Simulation summary

compound	symmetry	case	functional	remark	result
(100) ordered Hf0.5Zr0.5O2 surface	C2/m	slab thickness = 5.9 Å	PBEsol	doubtful: the cells may differ in a second way, such as a distortion that only some of them made, so their differences needn't come from the stated change	electron affinity χ 2.73 eV
CsKS	F-43m	(110) surface, 10.9 Å film	PBEsol	-	surface energy 0.19 J/m2
ordered Sn0.25Si0.75	P2/m	P at the Si position (next to 2 Si and 2 Sn), 16.7% P substitution	r²SCAN	-	lattice parameter a 5.486 Å; cell length b 4.051 Å; unit-cell parameter c 8.264 Å; average distance from the impurity site to the 4 nearest atoms 2.477 Å; per-atom volume change ΔV/V0 -1.455 %
CuPt-ordered InGaSb2	R3m	neutral Ga vacancy, 28-atom cell, from the pure elements	PBEsol	doubtful: it includes the strain energy of another functional's geometry	ΔEf 2.56 eV
ordered Hf0.25Zr0.75O2	P-42m	neutral missing Zr atom (4-fold site), relative to the pure elements, supercell of 24 atoms	PBE	doubtful: it includes the strain energy of another functional's geometry	ΔEf 15.77 eV
HfNbCrN3	P3m1	(11-20) surface, 4.8 Å film	PBE	doubtful	D(E) averaged from about 0.2 eV below to about 0.2 eV above EF 0.609 states/eV per atom
VLi2O2F	-	(100) film, thickness: approx. 9 Å, indexing: ordered cell, substitution: Fe for outermost V	PBEsol	-	avg. NN distance rNN 1.913 Å; thickness between the outermost atoms 7.408 Å; distance from a substituent to the closest unsubstituted atom of the slab 1.710 Å
GaTe	R3m	sheet, 1 layer	PBE+D3(BJ)	-	electron affinity χ 3.79 eV